First-principles data

r2SCAN predicts that an O atom (bonded to 2 In and 1 Ga; 2.94 Å from the defect) at interstitial H (charge -1; as a hydroxyl; nearest metals In at 2.4 Å, In at 2.5 Å, In at 2.9 Å, Ga at 2.9 Å and Ga at 3.3 Å) in amorphous In-Ga-Zn oxide (In:Ga:Zn = 3:1:1) (remark: such values missed their lab check; a learned potential made the glass; metals trap two of the electrons, and in HSE06 such forms are almost never as stable as charge +1) has a C_Q (e²qQ/h) of ¹⁷O of 5.26 MHz and an electric field gradient asymmetry parameter of 0.40.
r2SCAN predicts that the perfect a/2⟨110⟩ edge dislocation with a ⟨110⟩ line on {001} in Si [Fd-3m, cubic] (Burgers vector 1/2⟨110⟩, line along ⟨110⟩, glide plane (001), core structure: 5/7 ring, dipole array with cores 19 Å apart) (remark: not checked against measurements; the crystal between the cell's cores is strongly sheared) has a minimum Si-Si bond length in the core of 2.27 Å and a longest Si–Si bond length in the core of 2.56 Å.
HSE06 ΔSCF on r2SCAN geometries gives the O–N complex (O_{i}–N_{i}) in 4H-SiC (4H polytype, charge -1, on the C site with 4 Si at 1.88 to 1.90 Å, atom: C with 1 N at 1.42 Å, 1 O at 1.44 Å and 2 Si at 1.83 Å, 1.4 Å from the defect) (remark: such values missed their lab check) a C 1s core-level shift relative to the same site in the perfect crystal of 1.71 eV and a C 1s binding energy minus its site-averaged value in the defect-free lattice of 1.68 eV.
harmonic transition-state theory on r2SCAN+rVV10//rev-vdW-DF2 predicts that SiCl2I2_ad → SiCl2I_ad + I_ad on TiSi2(021) (C49 phase, Si termination, axes b > c > a) (remark: the same calculation in rev-vdW-DF2 missed its lab check on barriers) has a base-10 logarithm of the forward reaction rate constant in s⁻¹ at 200 °C of 11.8, a base-10 logarithm of the forward reaction rate constant in s⁻¹ at 300 °C of 11.9, a base-10 logarithm of the forward reaction rate constant in s⁻¹ at 400 °C of 12.0 and a log10 of the reactive sticking probability at 300 °C of -1.0.
RPBE//r2SCAN+rVV10 predicts that the etch step (*N)2(*NH)SiF + HCOOH(g) → (*N)2SiF(OCHO)···*NH2 (HCOOH adding across the Si-N back bond (to *NH)) on β-Si3N4 (0001) slab with 6.0 surface NH2 and 6.0 surface NH per square nanometer (surface area of 1.50 nm² per cell) (remark: not checked against measurements) has an E_ads of the reactant prior to reaction (more negative = stronger binding) of -0.14 eV, a reaction energy relative to the separated reactants of 1.28 eV and a reaction energy ΔE = E(product) − E(separated reactants), most favorable site found of 1.26 eV.
PBEsol predicts that randomly distributed Al vacancies in RhAl [Pm-3m, cubic] (Al-site fraction 6%, overall site fraction 2.8/100) has an RMS atomic displacement from lattice sites of 0.03 Å and a largest principal strain against the perfect crystal at equal volume (in any cell, uncertain by up to 2 points) of 0.1 %.
r2SCAN+rVV10 on rescaled rev-vdW-DF2 geometries predicts that one N atom filling a single Mo vacancy 5.0 Å beneath the Si-terminated (112) facet of tetragonal-phase MoSi2 (nitrogen relaxes away from the ideal site) (remark: the same calculation in rev-vdW-DF2 missed its lab check on pure metals) has a substitution energy of N for Mo (N referenced to gas-phase NH3 minus 3/2 H2, Mo to solid Mo) of 5.31 eV.
r2SCAN ΔSCF on r2SCAN+rVV10 geometries gives a surface Co atom (bonded to 9 Co, and to Cl and Mo of the adsorbate; 0.1 Å above the adsorbate-free surface's top heavy atom; one of 4 alike) beside intact adsorbed MoCl5 on bare Co(0001) (coverage 1.19 per nm²) (remark: its lab check passed, but had no case like this; its calibration, in a metal, may not carry over; at best metastable, as a reacted form is lower; about the mean of a spin-split line) a Co 2p3/2 BE (vs. E_F, one-point calibration to experiment) of 778.22 eV.
BEEF-vdW on rev-vdW-DF2 geometries gives an ordered monolayer of the carboxylic acid C13H10O2 (R-COOH → RCOO* + ½ H2, R = biphenyl-4-yl) on pristine (110) facet of Mo (4.09 molecules/nm², 2 per cell) (remark: this kind of calculation missed its lab check; such changes were mostly too negative; a carboxylate has bent over, and binds through its carbon too) a work function shift ΔΦ on coating of -0.77 eV.
ωB97M-V//ωB97X-D3(BJ) predicts that gaseous IrH2Cl2 (name: dichlorodihydridoiridium) has an Ir 5d character of the excess-electron orbital in the relaxed anion of 72 %, a Cl 3p character of the excess-electron orbital in the relaxed anion of 27 % and an excess-electron orbital RMS radius (optimised anion) of 1.7 Å.
ωB97M(2)//PBE0-D3(BJ) gives the gas-phase reaction SiPhCl3 → SiCl3 + Ph (remark: not checked against measurements) a DH_298 (bond dissociation enthalpy) of 438.0 kJ/mol.
ωB97M-V//ωB97X-D3(BJ) predicts that the gas-phase EI fragmentation Ge(SH) + e⁻ → [SH]⁺ + Ge + 2e⁻ (remark: not checked against measurements; an atom's spin-orbit lowering may be too small) has a thermodynamic threshold (T = 0 K) of 13.69 eV.
r2SCAN+rVV10 predicts that magnesium-doped ZrO2 in the polar Pca2_1 phase, Mg on 9.38% of cation sites with compensating V_O on 4.69% of O sites (0 GPa, Zr29Mg3O61 quasirandom supercell, single configuration) (remark: not checked against measurements; a more distorted form of the stress-free polar phase is lower) has a bulk modulus (Voigt–Reuss–Hill average) of 185 GPa and a G_VRH of 84 GPa.
harmonic transition-state theory on optB88-vdW//rev-vdW-DF2 predicts that CH3C(C)CH2(a) → CH3C(C)CH(a) + H(a) on the Al-terminated (110) face of Al3Ti (remark: the same calculation in rev-vdW-DF2 missed its lab check on barriers) has a base-10 logarithm of the forward reaction rate constant in s⁻¹ at 200 °C of 1.6, a base-10 logarithm of the forward reaction rate constant in s⁻¹ at 300 °C of 3.8, a base-10 logarithm of the forward reaction rate constant in s⁻¹ at 400 °C of 5.3 and a log10 of the reverse rate constant in s⁻¹ at 300 °C, per site at unit coverages of 3.0.
LC-ωPBE-D3(BJ)/SMD//B3LYP-D4 predicts that the aqueous cleavage of the Si-Ge bond of SiH2(GeH3)-GeH3 (a cluster model of SiGe) by F⁻ (3 further explicit waters, etchant at 1 mol/L, associative path) (remark: this method missed its lab check; the change with temperature is unreliable; ωB97M-V's barriers for Ge and SiGe are far above those from measured etch rates) has a base-10 logarithm of the per-bond Eyring rate in s⁻¹ at 80 °C and an etchant concentration of 1 mol L⁻¹ of -3.6.
r2SCAN+rVV10 predicts that one aluminum atom on an unsupported, defect-free monolayer of GaS (at the top of the penetration barrier) has a normal distance to the central plane of the 2D layer of 0.23 Å, a Q_B(Al) of 1.77 e, a Hirshfeld moment on Al of 0.17 μ_B, a total magnetisation of 1 μ_B, a shortest Al-S distance of 2.27 Å and a shortest Al-Ga distance of 2.38 Å.
r2SCAN+rVV10 predicts that the reaction Ge2H6 → GeH2(GeH3)* + H* (opening one of the surface's Si-Ge bonds) on Si0.5Ge0.5(100)-(2×1), with one H on each dimer atom (1.22 nm² cell) (remark: one random arrangement of the alloy) has a Ge-Ge separation at the saddle point (bond formed in the reaction) of 3.69 Å, a d_TS(H–Si) of the bond formed in the reaction of 1.71 Å, a d_TS(Ge–H) of the bond cleaved in the reaction of 1.62 Å, a d_TS(Ge–Si) of the bond cleaved in the reaction of 3.48 Å and a lower bound for the imaginary normal-mode frequency of the first-order saddle point of 92 cm^-1.
LAK on r2SCAN geometries predicts that a Zn atom (bonded to 4 O; 3.08 Å from the defect) at an O vacancy (charge 0; the missing O was bonded to 1 In and 3 Zn; nearest metals Zn at 1.4 Å, Zn at 1.8 Å, In at 2.0 Å, Zn at 2.5 Å and Zn at 3.1 Å) in amorphous In-Zn oxide (In:Zn = 1:3) (remark: such values missed their lab check; a learned potential made the glass; the structure isn't a minimum in HSE06) has a nuclear quadrupole coupling constant C_Q of ⁶⁷Zn of 14.4 MHz.
ωB97M-V//ωB97X-D3(BJ) gives Co(CH2CHCH2)(CO)2 + SiH4 → CoH(CH2CHCH2)(SiH3)(CO)2 (gas phase, oxidative addition) a quantum tunnelling correction factor at 100 °C from the Eckart model for the highest transition state of 1, a quantum tunnelling correction factor at 200 °C from the Eckart model for the highest transition state of 1, a quantum tunnelling correction factor at 300 °C from the Eckart model for the highest transition state of 1 and a quantum tunnelling correction factor at 400 °C from the Eckart model for the highest transition state of 1.
ωB97M-V/C-PCM//B3LYP-D4 predicts that aqueous Si–N bond hydrolysis in the silicon nitride model cluster Si(OH)3-N(SiH3)2 with assistance from H2PO4⁻ (with 3 extra explicit water molecules and 1 M etchant, via an associative route) (remark: this method missed its lab check) has a G(reactant complex) − G(separated reactants) at 25 °C of -3.6 kJ/mol, a free energy of the Si–O bond-forming transition state TS1 relative to the isolated reactants at 25 °C of 81.7 kJ/mol, a Gibbs energy of the addition intermediate at 25 °C measured from the isolated reactants of 75.8 kJ/mol and a G_rel of the product complex (25 °C, reference: infinitely separated reactants) of -23.6 kJ/mol.
PBEsol ΔSCF on HSE06 geometries gives a Hf atom (bonded to 7 O at 2.05 to 2.37 Å; 2.9 Å from the defect's centre; 3.1 Å into the amorphous HfO2 from the interface) at an O vacancy (charge +1; spin moment 1 μB; 1.7 Å into the amorphous HfO2 from the interface) in a stack of a-HfO2 on a-Al2O3 (remark: atoms' shifts narrowly missed their lab check; one small model of the interface; includes a wider rearrangement of the stack; the carrier is trapped on other atoms nearby; includes a move of the unpaired electrons, which photoemission may not show; the frozen core made Hf's shifts 21% too large in test molecules) a final-state term in ΔE_B(Hf 4f), taking the interior mean of the defect-free amorphous HfO2 as zero of -0.23 eV.
HSE06 ΔSCF on r2SCAN geometries gives a Ga atom (neighbours O at 1.84, 1.84 and 1.86 Å; H at 1.63 Å; nearest metal In at 3.04 Å; 1.63 Å from the defect) at an O vacancy holding two H (charge 0; as two H on metals; the missing O was bonded to 2 In, 1 Ga and 1 Zn; nearest metals Ga at 1.7 Å, Zn at 2.1 Å, In at 2.5 Å, In at 2.8 Å and Ga at 2.9 Å) in a-InGaZnO4 (low density, 5.53 g/cc) (remark: not checked against measurements; a learned potential made the glass) a Ga 2p binding energy relative to the average for gallium in the defect-free film of 0.48 eV.
HSE06 predicts that LuHCl [R-3m] (r2SCAN structure) (remark: without dispersion, so weakly bound layers or chains may lie too far apart) has a ballistic-limit conductance per cross-sectional area, current crossing the (0001) plane of 0.0181 ×10¹⁵ S/m², a ballistic-limit conductance per cross-sectional area, current crossing the (10-10) plane of 0.102 ×10¹⁵ S/m², a ballistic-limit conductance per cross-sectional area, current crossing the (11-20) plane of 0.102 ×10¹⁵ S/m² and a ballistic-limit conductance per cross-sectional area, current crossing the (10-11) plane of 0.101 ×10¹⁵ S/m².
transition-state theory on r2SCAN+rVV10 gives one CH4 molecule in porous OSG (SiCOH) network of composition Si27C18O45H54 with three Si atoms for every two methyl groups (bottleneck geometry for a single cell: centre to nearest atom of the empty glass 2.39 Å, shortest guest–glass separation H···O 2.29 Å) (remark: not checked against measurements; the glass is a bond-switching model; a lower path may be missing; the top is approximate, as no saddle converged; uncertain by an order of magnitude or more; a real film may be far more permeable) a log_10 of the 25 °C dilute-gas permeability through that cell, expressed in mol s⁻¹ m⁻¹ Pa⁻¹ of -12.2, a log_10 of the 200 °C dilute-gas permeability through that cell, expressed in mol s⁻¹ m⁻¹ Pa⁻¹ of -12.6 and a log_10 of the 400 °C dilute-gas permeability through that cell, expressed in mol s⁻¹ m⁻¹ Pa⁻¹ of -12.8.
RPBE on rescaled r2SCAN geometries predicts that an unsupported (111) film with a thickness of 1.12 nm, made of IrAl [Pm-3m, cubic] (13-atomic-layer slab, Al termination on both surfaces, 300 K, current ∥ [10-1]) (remark: not checked against measurements) has a ballistic conductance divided by width (G_b/W) of 7.45 G₀/nm, a ballistic conductance per unit cross-sectional area of 0.508 ×10¹⁵ S/m², a ballistic conductance per unit area relative to bulk of 1.58 and an electrical conductivity normalized to the bulk value for the same constant relaxation time of 1.18.
PBEsol predicts that substitutional P on the Al sublattice at the Σ5 (310)/[001] STGB in θ-CuAl2 (solute concentration at the boundary of 1 atom/0.91 nm²) (remark: not checked against measurements) has a Rice-Wang embrittlement energy per solute atom, signed negative for embrittlers and positive for cohesion enhancers, solute at its lowest-energy site on either fracture surface of -0.42 eV.
HSE06 gives N at a substitutional site (NGe) in Ge-I (at the measured lattice, charge 0, spin 1/2, about C3v symmetry, nucleus: Ge with 4 Ge at 2.45 to 2.46 Å, 8.26 Å from the atom with the most spin, mean of 6 alike) (remark: probably depends on the cell's size; sensitive to the k-mesh; rough, as it's sensitive to the k-mesh; the isotropic part lacks core polarization) an a_iso(⁷³Ge) of -7.96 MHz and a ⁷³Ge dipolar hyperfine constant T (A∥ = a_iso + 2T) of -0.19 MHz.
r2SCAN+rVV10 gives the reaction O-H* + SiH4 → O-SiH3* + H2 (first ligand exchange) on α-cristobalite SiO2(101) with 4.9 single silanols per nm² (1.63 nm² cell) a net charge of the reacting O atom from Bader analysis of the transition state of -1.55 e and a net charge of the reacting Si atom from Bader analysis of the transition state of 2.88 e.
ωB97M-V/C-PCM//B3LYP-D4 with no outer waters and a literature proton hydration energy gives the dissociation of [SrF(H2O)7]⁺ into [SrF(OH)(H2O)6] and H⁺ in aqueous solution (remark: the same calculation in ωB97M-V/SMD missed its lab check) a pK_a at 25 °C of 17.1.
PBEsol gives rock salt-type Al0.83Sc0.17N:Lu (4.17% of cations) (0 GPa, Al38Sc8Lu2N48 quasirandom supercell, single configuration) (remark: not checked against measurements) a cell parameter a of 4.169 Å.
HSE06 ΔSCF on r2SCAN+rVV10 geometries gives a C atom (bonded to 3 H and N; one of 2 alike) of intact adsorbed 1,3-dimethylimidazol-2-ylidene on hydroxylated (-111) surface of monoclinic HfO2 with 2.3 terminal and 2.3 bridging OH groups per nm² (at a coverage of 0.76/nm²) (remark: not checked against measurements) a core-level C 1s binding-energy shift (relative to C bonded to 3 H and N in gaseous IMe) of -0.26 eV.
harmonic transition-state theory on rev-vdW-DF2 predicts that MoO2(a) → MoO(a) + O(a) on the Si-terminated (110) face of Mo3Si (remark: this method missed its lab check on barriers) has a base-10 logarithm of the forward reaction rate constant in s⁻¹ at 200 °C of 0.1, a base-10 logarithm of the forward reaction rate constant in s⁻¹ at 300 °C of 2.4, a base-10 logarithm of the forward reaction rate constant in s⁻¹ at 400 °C of 3.9 and a log10 of the reverse rate constant in s⁻¹ at 300 °C, per site at unit coverages of 9.4.